{"compound": "C at the (10-11)[1-210] symmetric tilt grain boundary in hcp Ru", "system": "interstitial, 1.52 solute atoms per nm²", "method": "r2SCAN + Landauer transport", "remark": "this method missed its lab check on pure metals' clean boundaries; may not be converged", "increase in resistance-area product over the clean boundary [fΩ m²]": 0.122, "RA [fΩ m²]": 0.407, "average electron reflection coefficient [%]": 39.8, "ballistic Landauer conductance per unit area [×10¹⁵ S/m²]": 0.9782}
{"compound": "Cu at the Σ3(111)[1-10] coherent twin boundary in fcc Rh", "system": "Rh-site substitution, solute areal density 5.33 nm⁻²", "method": "PBEsol + Landauer transport", "remark": "the same calculation in r2SCAN missed its lab check on pure metals' clean boundaries; may not be converged", "increase in resistance-area product over the clean boundary [fΩ m²]": 0.259, "RA [fΩ m²]": 0.337, "average electron reflection coefficient [%]": 42.6, "ballistic Landauer conductance per unit area [×10¹⁵ S/m²]": 1.264}
{"compound": "C impurity atom in an interstitial site of the asymmetric 33.6° Σ33 (-2 -13 5)/(-3 -3 2) GB in bcc Mo", "system": "number 8 of 76 candidate sites, most stable first, ranked by a machine-learned force field, solute areal density 0.72 nm⁻²", "method": "PBEsol + Landauer transport", "remark": "the same calculation in r2SCAN missed its lab check on pure metals' clean boundaries", "increase in resistance-area product over the clean boundary [fΩ m²]": 0.001, "RA [fΩ m²]": 0.814, "average reflection probability R for electrons incident from the (-2 -13 5) grain [%]": 50.9, "average reflection probability R for electrons incident from the (-3 -3 2) grain [%]": 50.1, "ballistic Landauer conductance per unit area [×10¹⁵ S/m²]": 0.6206}
{"compound": "C at the Σ17 (410)[001] symmetric tilt grain boundary in fcc Cu", "system": "solute in interstitial positions, 1.26 per nm² of boundary area", "method": "LAK + Landauer transport", "remark": "the same calculation in r2SCAN missed its lab check on pure metals' clean boundaries; may not be converged", "increase in resistance-area product over the clean boundary [fΩ m²]": 0.173, "RA [fΩ m²]": 0.306, "average electron reflection coefficient [%]": 25.8, "ballistic Landauer conductance per unit area [×10¹⁵ S/m²]": 0.8412}
{"compound": "Ni-substituted Σ27 (1 -4 1)/(-11 -4 5) asymmetric boundary (Al site, θ = 35.4°) of CsCl-type NiAl", "system": "lowest-energy of the configurations sampled, 7.66 antisite atoms nm⁻²", "method": "LAK + Landauer transport", "remark": "the same calculation in r2SCAN missed its lab check on pure metals' clean boundaries; includes any change in the boundary's own structure; may depend on the cell's size", "increase in resistance-area product over the clean boundary [fΩ m²]": 0.26}
{"compound": "interstitial F at the (101) twin boundary in C54 TiSi2", "system": "1.24 solute atoms per nm², with a the shortest axis and c the longest", "method": "PBEsol + Landauer transport", "remark": "the same calculation in r2SCAN missed its lab check on pure metals' clean boundaries; may not be converged", "increase in resistance-area product over the clean boundary [fΩ m²]": 0.144, "RA [fΩ m²]": 1.11, "average electron reflection coefficient [%]": 41.7, "ballistic Landauer conductance per unit area [×10¹⁵ S/m²]": 0.3747}
{"compound": "Al substituting for Si at the Σ5 (310)[001] symmetric tilt grain boundary in fluorite CoSi2", "system": "solute coverage 1.12 atoms/nm²", "method": "LAK + Landauer transport", "remark": "the same calculation in r2SCAN missed its lab check on pure metals' clean boundaries; a lower structure may exist; may not be converged", "increase in resistance-area product over the clean boundary [fΩ m²]": -0.010, "RA [fΩ m²]": 2.46, "average electron reflection coefficient [%]": 65.9, "ballistic Landauer conductance per unit area [×10¹⁵ S/m²]": 0.2682}
{"compound": "cobalt replacing ruthenium at a Σ5 (310)[001] symmetrical tilt boundary in CsCl-structured RuAl", "system": "solute coverage 1.18 atoms/nm²", "method": "PBEsol + Landauer transport", "remark": "the same calculation in r2SCAN missed its lab check on pure metals' clean boundaries; what a magnetic solute adds depends strongly on the functional; may not be converged", "increase in resistance-area product over the clean boundary [fΩ m²]": -0.17, "RA [fΩ m²]": 2.07, "average electron reflection coefficient [%]": 73.1, "ballistic Landauer conductance per unit area [×10¹⁵ S/m²]": 0.3528}